Computed values

## gold (100) surface, bare before adsorption, with 17.8 × 10¹⁴ S atoms/cm² adsorbed, lateral cell area of 1.34 nm²
r2SCAN+rVV10 results
remark: a rebuilt layer, which a real surface needn't reach
mean Bader charge on the unmodified surface, lifted Au bonded to 2 added S: 0.00 e
average Bader atomic charge after the modification, for lifted surface Au bonded to 2 of the added S: 0.19 e
bond length d<sub>avg</sub> before modification (unbroken backbonds to Au neighbors, lifted surface Au coordinated to 2 added S): 2.894 Å
final (post-modification) average length of the surviving Au–Au back bonds of a lifted surface Au that has gained 2 S from the added atoms: 3.175 Å

## hydroxylated α-Al2O3(1-102), with 4.1 terminal OH and 4.1 bridging OH per nm², after replacing 5.8 OH per nm² by Br, lateral cell area of 1.22 nm²
r2SCAN+rVV10 results
remark: a rebuilt layer, which a real surface needn't reach; the starting surface has a lower form
initial-state mean Bader charge of the surface aluminum atoms that go on to bond 1 added Br: 2.59 e
mean Bader charge of surface Al bonded to 1 added Br, after modification: 2.56 e
d<sub>bb</sub>(Al–O), mean over intact back bonds, before modification, surface Al bonded to 1 added Br: 1.907 Å
avg. Al-O back bond length, modified surface, intact bonds, surface Al with 1 added Br: 1.928 Å